Computed values

* zirconia in Pca21, point defect N_i: HSE (remark: a lower state may be missing; this method missed its lab check on levels) photoluminescence linewidth at 300 K for recombination of a valence-band hole with the defect in charge state -1 0.78 eV
* gaseous WCl5(OH2), name: aquapentachlorotungsten: binary-encounter-Bethe (BEB) theory on Hartree-Fock orbitals with an ωB97M-V threshold (remark: not checked against measurements; its ionization threshold is unsure; Hartree-Fock's electronic state may differ from DFT's) total EI cross section (70 eV) 21.0 Å², total EI cross section (100 eV) 20.5 Å², total EI cross section (200 eV) 16.2 Å², total EI cross section (500 eV) 9.48 Å², total EI cross section (1000 eV) 5.73 Å²
* near-interfacial V_O defect with one S atom added, a-HfO2 on a-In2O3, 0.6 Å into the amorphous In2O3 from interface 1: HSE (remark: one site in one model) M_tot (spin) for charge state 0 0.00 Bohr magnetons, S–In bond length, the shortest bond of the S atom, in charge state 0 2.402 Å, IAO charge on the sulfur atom (q = 0) -0.40 e
* splitting of SiH3CH3* into CH3* and SiH3* on the NiSi2(111) surface with silicon as the outermost layer: r2SCAN+rVV10//rev-vdW-DF2 (remark: the same calculation in rev-vdW-DF2 missed its lab check) activation energy from the adsorbed reactant 1.58 eV, transition-state level on the energy profile, with the gas-phase reactant as zero 1.30 eV
* 2H-tungsten diselenide, point defect S_Se, in the growth that favours it most, with chemical potentials relative to the elements of -0.45 eV for S and 0 eV for Se: r2SCAN+rVV10 with HSE06 band edges (remark: not checked against measurements) E_f(q = 0, EF = E_VBM) 0.01 eV, formation energy with the Fermi level at midgap 0.01 eV
* InP(110) slab, initially bare, with H surface coverage of 2.7 atoms per square nanometre, reaction 1/2 H2(g) → H(surface), 1.47 nm² cell: HSE06//r2SCAN+rVV10 (remark: r2SCAN+rVV10 missed its lab check on metals) integral reaction energy at this coverage, averaged from zero coverage -0.17 eV, avg. reaction energy, initial coverage 1.4 nm⁻², final coverage as stated -0.18 eV
* O vacancy near the amorphous HfO2/amorphous InGaZn4O7 interface, 2.7 Å into the amorphous InGaZn4O7 from interface 1, at a site bonded to 1 Ga + 3 Zn: HSE (remark: one site in one model) M_tot (spin) for charge state +1 1 Bohr magnetons, minimum zinc–zinc separation across the vacancy in the +1 charge state 2.64 Å, highest Hirshfeld atomic spin density, on Zn, q = +1 0.20 Bohr magnetons
* (0001) surface of wurtzite CoO bearing 5.7 bridging OH groups per square nanometre, representing cobalt native oxide, reaction OH* + H2 → H* + H2O, 1.40 nm² cell: optB88-vdW//r2SCAN+rVV10 (remark: r2SCAN+rVV10 missed its lab check on barriers; this method nearly closes the oxide's gap) activation barrier relative to the adsorbed state 0.32 eV, apparent activation energy relative to the separated reactants 0.24 eV
* rutile TiO2 with 2 Al for Ti and 1 O vacancy in 12 formula units, one quasi-random cell, stress-free: GGA-PBEsol (remark: not checked against measurements) energy relative to 0.833 rutile TiO2 + 0.083 corundum Al2O3 147.2 meV per formula unit
* the gas-phase ligand exchange NbH3Cp2 + SiH3N(CH3)2 → NbH2(N(CH3)2)Cp2 + SiH4: transition-state theory with Eckart tunneling on r2SCAN-D4//ωB97X-D3(BJ) (remark: not checked against measurements) log₁₀ of the second-order rate constant (cm³ molecule⁻¹ s⁻¹) in the infinite-pressure limit at 100 °C -37.7, log₁₀ of the second-order rate constant (cm³ molecule⁻¹ s⁻¹) in the infinite-pressure limit at 200 °C -33.2, log₁₀ of the second-order rate constant (cm³ molecule⁻¹ s⁻¹) in the infinite-pressure limit at 300 °C -30.3, log₁₀ of the second-order rate constant (cm³ molecule⁻¹ s⁻¹) in the infinite-pressure limit at 400 °C -28.2
* (-111) surface of β-ZrF4, reaction Zr* + 4 F* + Hhfac(g) → Zr vacancy + ZrF3(hfac)(g) + HF(g) at a top Zr atom (originally bonded to 6 F), 1.80 nm² cell: rev-vdW-DF2//r2SCAN+rVV10 (remark: r2SCAN+rVV10 missed its lab check on which materials etch) overall reaction energy per atom removed 2.05 eV
* HCOO adsorbed on Cl-precovered Rh(111) with 6.0 Cl atoms per nm², 1.01 nm² cell: r2SCAN+rVV10//rev-vdW-DF2 (remark: the same calculation in rev-vdW-DF2 missed its lab check on clean surfaces; the slab's lower magnetic state isn't used) E_f [H2O(g)/CH4(g)/H2(g) reference] 1.50 eV, ΔE_ads relative to the clean surface (positive = weaker adsorption) 0.33 eV
* IrF2⁺ → IrF⁺ + F (gas phase): ωB97M-V//ωB97X-D3(BJ) (remark: not checked against measurements) energy change on dissociation at 0 K 3.56 eV
* reaction [Al(H2O)6]³⁺ + C7H4O3²⁻ ⇌ [Al(C7H4O3)(H2O)4]⁺ + 2 H2O in aqueous solution, ligand, in any protonation state: salicylate: DLPNO-CCSD(T)/CBS//B3LYP-D4 plus ωB97M-V/SMD solvation with no outer waters (remark: the same calculation in ωB97M-V/SMD missed its lab check; the method's mean absolute error on like measurements is 9.5 log units) log10 of the association constant at 25 °C 35.1
* CuAl2 in I4/mcm, free-standing 0.8 nm thick (100) film, 8 atomic layers, both faces Al-terminated and cut 1.09 Å above the next Al layer, with 3.5 F atoms/nm² adsorbed in an ordered layer on the top face: r²SCAN (remark: not checked against measurements) [E(slab + n F) − E(slab) − (n/2) E(F2)]/n without ZPE -4.57 eV
* the gas-phase reaction TiCl3(NHiPr) → TiHCl3 + HN=CMe2: transition-state theory on CCSD(T)//PBE0-D3(BJ) (remark: not checked against measurements; the saddle lies below the separated products) log10(k∞/s⁻¹) at 200 °C -6.7, log10(k∞/s⁻¹) at 300 °C -3.2, log10(k∞/s⁻¹) at 400 °C -0.7
* titanium disilicide in Fddd, O_i diffusion: r2SCAN+rVV10 on rescaled r2SCAN geometries (remark: not checked against measurements; reaching this path from the most stable site may cost more) 3D migration energy barrier Em without zero-point correction 0.58 eV, ZPE-corrected 3D migration barrier (ZPE from r2SCAN) 0.55 eV
* free pair of neutral zinc and niobium atoms, lowest electronic state found, relative to the separate atoms: scalar-relativistic LDA (remark: not checked against measurements) pair interaction energy at an interatomic distance of 1.3 Å 34.14 eV, pair interaction energy at an interatomic distance of 1.4 Å 22.30 eV, pair interaction energy at an interatomic distance of 1.5 Å 14.59 eV, pair interaction energy at an interatomic distance of 1.6 Å 9.369 eV, pair interaction energy at an interatomic distance of 1.8 Å 3.465 eV, pair interaction energy at an interatomic distance of 2 Å 0.747 eV
* free-standing (011) slab of polar orthorhombic (Pca21) HfO2 with 8 cation layers, polar axis c, with 1 × (O replaced by 2 F) on each face per 37 Å² cell: r2SCAN on r2SCAN+rVV10 geometries (remark: not checked against measurements; includes the effect of the field from its faces' net charge; it may have no barrier to the lower form; rough, as the bare film leaves this phase; only metastable) ΔE_rxn per O exchanged for 2 F (clean-slab reference, HF consumed, H2O formed, negative if favored) -2.167 eV
* adsorbate-free W(110) against non-crystalline Si3N4 with 4.3 NH2 and 4.3 NH per square nanometre, initial uptake of bis(ethylbenzene)molybdenum after the inhibitor acetic acid (100 Pa; a full layer wherever it stays), precursor at 10 Pa: transition-state theory on rev-vdW-DF2//r2SCAN+rVV10 (no better than guessing on published processes) (remark: this method missed its lab check on sticking probabilities; first steps on ideal surfaces, not a film's selectivity; one patch of a glass that a learned potential made; the slab has a lower form; this approach missed its lab check on selectivity; uptake on Si3N4 is rough; uptake on W(110) is rough) log10 uptake rate on W(110) minus log10 uptake rate on Si3N4 at 150 °C 5.2, log10 uptake rate on W(110) minus log10 uptake rate on Si3N4 at 250 °C 4.2, log10 uptake rate on W(110) minus log10 uptake rate on Si3N4 at 350 °C 3.6
* IGZO in P2/m, Ga_Zn–V_In center, Ga and Zn ordered in rows, charge -1, spin 1/2, on the In site with 6 O at a mean 2.19 Å, about Cs symmetry, nucleus: Zn with 5 O at 1.96 to 2.22 Å, 2.02 Å from the atom with the most spin: DD-PBE0 on HSE06 geometries (remark: the isotropic part lacks core polarization) a_iso(⁶⁷Zn) -17.0 MHz, Zn-67 anisotropic HFCC A_dip (A∥ = A_iso + 2A_dip) 1.91 MHz
* free pair of neutral iron and copper atoms, lowest electronic state found, spin-unrestricted: scalar-relativistic r2SCAN net unpaired electron count at an internuclear distance of 1.3 Å 5, net unpaired electron count at an internuclear distance of 1.4 Å 5, net unpaired electron count at an internuclear distance of 1.5 Å 5, net unpaired electron count at an internuclear distance of 1.6 Å 5, net unpaired electron count at an internuclear distance of 1.8 Å 5, net unpaired electron count at an internuclear distance of 2 Å 5
* otherwise H-passivated 4H-SiC(000-1) surface with bilayer-high steps, reaction SiH2Cl2(g) → SiH2Cl* + Cl* (dissociative adsorption; SiH2Cl goes to the C atom and Cl to the Si atom) at an atom of a step's edge and a top atom bonded to it (bare Si and bare C), 2.62 nm² cell: r2SCAN+rVV10 (remark: not checked against measurements) pre-reaction adsorption energy, negative when bound -0.49 eV, overall reaction energy, from the separated reactants to the product -3.37 eV
* ZrPtAl in P-62m, r2SCAN structure: LAK (ρ₀λ)_a, constant mean free path 30.3 ×10⁻¹⁶ Ω m², (ρ₀λ)_c, constant mean free path 9.23 ×10⁻¹⁶ Ω m², ρλ product (constant mean free path, from the direction-averaged conductivity) 17.2 ×10⁻¹⁶ Ω m²
* gaseous Mg(OH), name: hydroxomagnesium: ωB97M-V//ωB97X-D3(BJ) E(cation, optimized) − E(cation, neutral geometry) -0.08 eV, change in anion energy upon geometry optimization from the neutral structure -0.07 eV
* organosilicate glass (SiCOH) with 25% of its bridges as Si-CH2-Si (Si32C16O48H32 model), reaction Si-C + H2 → Si-H + H-C of one molecule with one Si-C bond, at one 1.86 Å bond picked as typical, with the attacked Si bonded to 2 O and 2 C, and the leaving C to 2 H and 2 Si at angles of 107°, 110° and 115° to the bond: rev-vdW-DF2 on r2SCAN+rVV10 geometries (remark: the same calculation in r2SCAN+rVV10 missed its lab check on reaction energies; the glass is a bond-switching model) ΔrE relative to the infinitely separated molecule and glass, negative if exoergic 0.81 eV
* bare W(110), inhibitor layer of bis(dimethylamino)dimethylsilane (bound by SiMe2(NMe2)2 → SiC4H12N* + C2H6N*), 1.48 nm² cell, 0.7 molecules per nm²: r2SCAN+rVV10 electronic work function (eWF) 3.68 eV
* the aqueous cleavage of the Si-H bond of Si(BH3⁻)(SiH3)(OH)-H (a cluster model of silicon with boron) by OH⁻, 3 further explicit waters, etchant at 1 mol/L, associative path: ωB97M-V/SMD//B3LYP-D4 (remark: this method missed its lab check; continuum solvation is poor at so high a charge) electronic energy of the post-reactive complex measured from the reactants at infinite separation -94.3 kJ/mol
* addition channel of the gas-phase WOCl4 + SiH4 reaction leading to WH(SiH3O)Cl4: PBE0-D3(BJ)//ωB97X-D3(BJ) (remark: not checked against measurements) reaction enthalpy ΔHr (298 K) 4.6 kJ/mol
* aqueous conversion of [TiO(C2H4O2)(H2O)4]²⁺ (distorted octahedral, singlet, ligand bound by 1 carboxyl O, protonated at carboxyl O) to [Ti(C2H4O2)(OH)2(H2O)3]²⁺ (octahedral, singlet, ligand bound by 1 carboxyl O, protonated at carboxyl O), balanced by liquid water; ligand, in any protonation state: acetate: ωB97M-V/SMD//B3LYP-D4 with no outer waters (remark: not checked against measurements) standard Gibbs energy change at 25 °C 10.9 kJ/mol
* amorphous indium gallium oxide with an atomic In:Ga ratio of 1:1, In atom (bonded to 6 O; 2.53 Å from the defect) at interstitial H (charge +1; as a hydroxyl; nearest metals Ga at 2.4 Å, Ga at 2.5 Å, In at 2.5 Å, In at 2.6 Å and Ga at 3.1 Å): HSE06 on r2SCAN geometries (remark: such values missed their lab check, which had only other elements; a learned potential made the glass) ¹¹⁵In nuclear quadrupole coupling constant (C_Q) -109 MHz
* Si-terminated CoSi2(111) slab with adsorbed cyclo[C(CHCH3)CHCHCHCH]: optB88-vdW//rev-vdW-DF2 (remark: the same calculation in rev-vdW-DF2 missed its lab check on binding energies) G_ads (harmonic), 10 Pa, 200 °C -0.16 eV, G_ads (harmonic), 10 Pa, 300 °C 0.14 eV, G_ads (harmonic), 10 Pa, 400 °C 0.43 eV